DFT results

Compound, Symmetry, Functional, Remark, Result
V2O3F, Pc, r2SCAN+U, -, site magnetic moment (max.) 1.44 μ_B; saturation magnetization 0.57 T; E(lowest non-FM order) − E(FM) 10 meV per magnetic atom
YTiSi, P4/nmm, r2SCAN+D4, -, site magnetic moment (max.) 0.70 μ_B; saturation magnetization 0.09 T; magnitude of the spin polarization at the Fermi level 31 %; E(lowest non-FM order) − E(FM) 39 meV per magnetic atom
Ba2CoSbO6, C2/m, r2SCAN, -, site magnetic moment (max.) 2.89 μ_B; saturation magnetization 0.00 T; E(lowest non-FM order) − E(FM) -29 meV per magnetic atom
AgMgVF6, Imma, r2SCAN, -, site magnetic moment (max.) 1.52 μ_B; saturation magnetization 0.00 T; E(lowest non-FM order) − E(FM) -2 meV per magnetic atom
NaMnCd3P3, R3m, r2SCAN+rVV10, -, site magnetic moment (max.) 4.05 μ_B; saturation magnetization 0.00 T; E(lowest non-FM order) − E(FM) -115 meV per magnetic atom
TbCrB4, Cmmm, PBE, 4f moments left out, site magnetic moment (max.) 0.97 μ_B; saturation magnetization 0.00 T; magnitude of the spin polarization at the Fermi level 0.0 %; E(lowest non-FM order) − E(FM) -47 meV per magnetic atom
Mn2Ni4CuSb, I4/mmm, r2SCAN, -, site magnetic moment (max.) 3.80 μ_B; saturation magnetization 1.14 T; magnitude of the spin polarization at the Fermi level 44 %; E(lowest non-FM order) − E(FM) 15 meV per magnetic atom
RbLaTc2O6, P4/mmm, r2SCAN, -, site magnetic moment (max.) 1.40 μ_B; saturation magnetization 0.00 T; E(lowest non-FM order) − E(FM) -380.9 meV per magnetic atom